compound  symmetry  theory  polycrystalline shear wave velocity [km s⁻¹]  Debye temperature from elastic constants [K]
cubic NbV3Fe4Sb4  No. 215  PBEsol  2.814  373.2